CrCo2Zn [Fm-3m]; PET-OMat-S (machine-learned potential); shear modulus (Hill average) 65.45 GPa; Young's modulus (Hill average) 176.8 GPa; elastic constant C11 312.8 GPa; elastic constant C12 102.8 GPa; elastic constant C13 174.9 GPa; elastic constant C33 238.6 GPa
Ta3RhPt2 [P4/mmm]; PET-OMat-S (machine-learned potential); shear modulus (Hill average) 97.24 GPa; Young's modulus (Hill average) 255.5 GPa; elastic constant C11 423.8 GPa; elastic constant C12 94.79 GPa; elastic constant C13 154.3 GPa; elastic constant C33 402.5 GPa
Cu2InBS4 [I-4]; DFT (r2SCAN); shear modulus (Hill average) 38.82 GPa; Young's modulus (Hill average) 102.1 GPa; highest zone-centre vibration of the computed cell 584.1 cm⁻¹; energy of mixing from CuInS2 and CuBS2 in the I-42d structure 26.84 meV/atom; Poisson's ratio (Hill average) 0.315; longitudinal speed of sound in a polycrystal 5.632 km/s
CuZnHgBTe4 [I-4]; MACE-MPA-0 (machine-learned potential); shear modulus (Hill average) 19.45 GPa; Young's modulus (Hill average) 51.16 GPa; elastic constant C11 63.59 GPa; elastic constant C12 38.10 GPa; elastic constant C13 37.76 GPa; elastic constant C33 61.14 GPa
Ta2VCN2 [Ama2]; SevenNet-l3i5 (machine-learned potential); shear modulus (Hill average) 89.05 GPa; Young's modulus (Hill average) 242.3 GPa; Poisson's ratio (Hill average) 0.361; longitudinal speed of sound in a polycrystal 5.995 km/s; transverse speed of sound in a polycrystal 2.799 km/s; elastic Debye temperature 421.5 K
MgAu2Al [P4/mmm]; PET-OMat-S (machine-learned potential); shear modulus (Hill average) 23.80 GPa; Young's modulus (Hill average) 65.78 GPa; elastic constant C11 109.5 GPa; elastic constant C12 86.71 GPa; elastic constant C13 83.41 GPa; elastic constant C33 108.0 GPa
RbCa2Cl5 [Immm]; DFT (LDA); shear modulus (Hill average) 16.27 GPa; Young's modulus (Hill average) 42.03 GPa; Poisson's ratio (Hill average) 0.292; longitudinal speed of sound in a polycrystal 4.411 km/s; transverse speed of sound in a polycrystal 2.392 km/s
Sn5SiAs6 [Cm]; rVV10; shear modulus (Hill average) 19.66 GPa; Young's modulus (Hill average) 49.22 GPa; Poisson's ratio (Hill average) 0.252
Sr2Mg2HfScAu4 [C222]; PET-OMat-S (machine-learned potential); shear modulus (Hill average) 16.82 GPa; Young's modulus (Hill average) 45.94 GPa; Poisson's ratio (Hill average) 0.365; longitudinal speed of sound in a polycrystal 3.100 km/s; transverse speed of sound in a polycrystal 1.427 km/s; elastic Debye temperature 164.1 K
Ti3AuAl2 [P4/mmm]; EAM (force field); shear modulus (Hill average) 20.64 GPa; Young's modulus (Hill average) 56.06 GPa; elastic constant C11 125.4 GPa; elastic constant C12 35.31 GPa; elastic constant C13 52.65 GPa; elastic constant C33 73.54 GPa
Y2Zr2Ag [I4/mmm]; SevenNet-0 (machine-learned potential) (remark: doubtful: it relaxed to a cell whose proportions differ from the given one's by over 8%); shear modulus (Hill average) 8.95 GPa; Young's modulus (Hill average) 25.45 GPa; elastic constant C11 83.20 GPa; elastic constant C12 58.23 GPa; elastic constant C13 57.40 GPa; elastic constant C33 51.19 GPa
VAu3 [P4/mmm]; PET-MAD-S 1.6 (machine-learned potential) (remark: not the ground state); shear modulus (Hill average) 33.51 GPa; Young's modulus (Hill average) 92.87 GPa; elastic constant C11 207.4 GPa; elastic constant C12 105.3 GPa; elastic constant C13 113.7 GPa; elastic constant C33 151.7 GPa